Calculated properties

With HSE06, we obtain for substitutional In on the Ag site (In_Ag) in alpha-silver gallate (space group R-3m, No. 166) (1 out of 13) a cell parameter a of 2.998 angstrom, a unit-cell parameter c of 18.71 angstrom, a mean dopant-site bond length (CN = 2) of 2.269 angstrom and a per-atom volume change ΔV/V0 of 0.816 %.
With LDA, we obtain for substitutional Sb on the Sn site (Sb_Sn) in Na2ZnSn2S6 (space group Fdd2, No. 43) (1 out of 8) (remark: doubtful) a net spin magnetization integrated over the cell of 0.205 μ_B and a maximum local spin moment of 0.042 μ_B.